Calculated properties

LaMn2Ni3 in P6/mmm by r2SCAN → La 5d PDOS per atom integrated over occupied states 2.5, normalized first moment of the occupied La 5d projected density of states about EF -2.67 eV, La 4f PDOS per atom integrated over occupied states 0.2, normalized first moment of the occupied La 4f projected density of states about EF -1.80 eV, Mn 3d PDOS per atom integrated over occupied states 5.6, normalized first moment of the occupied Mn 3d projected density of states about EF -2.78 eV
orthorhombic Ir4RhMo in No. 65 by r2SCAN → EFG tensor eigenvalue Vzz for Mo 2.33 ×10²¹ V/m², η of the EFG at Mo 0.22, Mo quadrupolar coupling constant CQ (absolute value) 1.24 MHz, highest pure quadrupole resonance frequency of molybdenum 0.368 MHz, EFG tensor eigenvalue Vzz for Rh -1.14 ×10²¹ V/m², η of the EFG at Rh 0.69
orthorhombic IrNi5Sc6 in No. 65 by r2SCAN (remark: metallic, and in good metals electrons carry most of the heat) → bulk-to-shear modulus ratio 2.49, longitudinal sound velocity vL 5.39 km s⁻¹, transverse sound velocity 2.76 km s⁻¹, average acoustic velocity 3.09 km s⁻¹, Debye temperature 366 K, minimum phonon thermal conductivity 0.96 W/m·K
tetragonal Al4Pt3PdSr2 in No. 115 by r2SCAN → ε′(633 nm) -11, imaginary dielectric function ε2(633 nm) 13
tetragonal AlTiSc2 in No. 123 by r2SCAN → worst-axis ρ0λ 22.6 ×10⁻¹⁶ Ω m², spin polarisation of the current -1 %
orthorhombic Pt3Sc2Si5 in No. 36 by r2SCAN → Sc 3d PDOS per atom integrated over occupied states 2.0, normalized first moment of the occupied Sc 3d projected density of states about EF -3.12 eV, Pt 5d PDOS per atom integrated over occupied states 8.9, normalized first moment of the occupied Pt 5d projected density of states about EF -5.46 eV, Si 3p PDOS per atom integrated over occupied states 2.9, normalized first moment of the occupied Si 3p projected density of states about EF -4.86 eV
C6Cl10 in P21/c by r2SCAN+rVV10 → Bader partial charge averaged over C sites 0.25 e, Bader partial charge averaged over Cl sites -0.15 e
triclinic ordered Sr0.5Ca0.5Zr4P6O24 in No. 2 by r2SCAN → effective mass of holes at 7° to the b-axis 25 mₑ, valence-band hole effective mass at an angle of 14° to the reciprocal axis a* 26 mₑ, effective hole mass along a direction tilted 17° from the c axis 30 mₑ
hexagonal Y2CTe in No. 194 by r2SCAN → electronic DOS at the Fermi energy 0.089 per eV per atom
C16H13N3O4S2 in P-1 by r2SCAN+rVV10 → Bader partial charge averaged over C sites 0.14 e, Bader partial charge averaged over H sites 0.08 e, Bader partial charge averaged over O sites -1.36 e, Bader partial charge averaged over N sites -1.34 e, Bader partial charge averaged over S sites 3.13 e
triclinic OsAg2KCl8 in No. 2 by r2SCAN+rVV10 → net magnetic moment μ 0.00 Bohr magnetons per atom
tetragonal Ga4Au3CuSr2 in No. 115 by r2SCAN → Ga 4p PDOS per atom integrated over occupied states 2.5, normalized first moment of the occupied Ga 4p projected density of states about EF -2.87 eV
hexagonal copper(III) fluoride in No. 182 by r2SCAN → me* 4.00 mₑ
IrHBr4 in C2/c, 193Ir Mössbauer spectrum by r2SCAN+rVV10 → iridium isomer shift referenced to metallic iridium -1.74 mm/s
orthorhombic Zn4Au4La3 in No. 71 by r2SCAN → CIE 1976 lightness 82, a* value 1, b* (CIELAB color) 6, C* (CIELAB color) 6
VNi6Rh in Amm2 by r2SCAN → plasma frequency ωp 3.33 eV, root mean square (RMS) electron velocity on the Fermi surface 1.95 ×10⁵ m/s, ρ·λ 10.3 ×10⁻¹⁶ Ω m², ħω_p,min 3.27 eV, highest plasma frequency ωp in any direction 3.39 eV, resistivity–mean free path product along the best axis 9.74 ×10⁻¹⁶ Ω m²
hexagonal ordered NiIn0.5Al0.5 in No. 194 by r2SCAN → closest Ni–Al contact distance 2.43 Å, closest Ni–In contact distance 2.63 Å
PdSbSe3 in P21/m by r2SCAN+rVV10 → normalized first moment of the occupied Se 4p projected density of states about EF -3.60 eV
tetragonal IrRh4Mg5 in No. 123 by r2SCAN (remark: metallic, and in good metals electrons carry most of the heat) → bulk-to-shear modulus ratio 1.97, longitudinal sound velocity vL 5.24 km s⁻¹, transverse sound velocity 2.88 km s⁻¹, average acoustic velocity 3.22 km s⁻¹, Debye temperature 390 K, minimum phonon thermal conductivity 1.0 W/m·K
tetragonal Ni7GeSb2P2 in No. 139 by r2SCAN → hyperbolic spectral bandwidth Δ(ħω) 0.14 eV, mean interband ε″ (800–2500 nm) 50
C18H18Cl2O in P-1 by r2SCAN+rVV10 → me* at 9° from b 1.6 mₑ, electron effective mass along an axis tilted 10 degrees from [10−1] 5.7 mₑ, effective mass of conduction electrons along a direction inclined 23° to the reciprocal lattice vector a* 12 mₑ
Pd8SnGe2 in C2/m by r2SCAN → R(450 nm) 51 %, R(550 nm) 55 %, R(633 nm) 58 %, R(650 nm) 59 %
orthorhombic NpCdCsTe3 in No. 63 by r2SCAN+rVV10 → Np magnetic moment 3.86 μB
monoclinic InPd2Si in No. 14 by r2SCAN → interband contribution to ε2 at 0.5 eV 59, interband contribution to ε2 at 0.75 eV 43, interband contribution to ε2 at 1 eV 34, interband contribution to ε2 at 1.25 eV 29, interband contribution to ε2 at 1.5 eV 28, interband contribution to ε2 at 2 eV 21
monoclinic Pu2CeK3Se6 in No. 12 by r2SCAN+rVV10 → ΔEf -1.90 eV/atom
monoclinic Ag2PtBa8 in No. 12 by r2SCAN → Bader partial charge averaged over Ba sites 0.70 e, Bader partial charge averaged over Pt sites -2.12 e, Bader partial charge averaged over Ag sites -1.73 e
rhombohedral Ni6Nb4Ta3 in No. 166 by r2SCAN → free-carrier plasma energy without interband screening 2.79 eV, minimum unscreened plasma energy over polarizations 2.62 eV, lowest plasmon energy 9.24 eV, Q_LSP (−ε′/ε″) at 633 nm 0.11, solar absorptance at zero transmittance 35 %, visible light transmittance of a 10 nm film 17 %
Y6IrCu2 in Immm by r2SCAN → ΔEf -0.32 eV/atom
monoclinic URb2Br4Cl2 in No. 12 by HSE06 → calculated E_gap 3.00 eV
PtAsTe4 in C2/m by r2SCAN+rVV10 → elastic constant C44 41.9 GPa, elastic constant C55 26.5 GPa, elastic constant C66 12.6 GPa, elastic constant C15 -23.1 GPa, elastic constant C25 14.0 GPa, elastic constant C35 -3.8 GPa
Li2InVF6 in P1 by r2SCAN+U → calculated E_gap 1.72 eV
cubic CuNi in No. 227 by r2SCAN (remark: elastically unstable) → density 9.26 g/cm³